DFT results

With rev-vdW-DF2, we obtain for the reaction Hf(CH3)Cp2* → Hf(CH3)(Cp)* + (Cp)* on Si-terminated HfSi(210) (axes b < c < a) a Hf-C distance in the transition state (breaking bond) of 2.92 Å, a magnitude of the transition state's imaginary frequency (rigid slab) of 69 cm-1, a net Bader charge on the adsorbate in the transition state of -0.15 e and a zero-point correction to the forward barrier of -0.01 eV.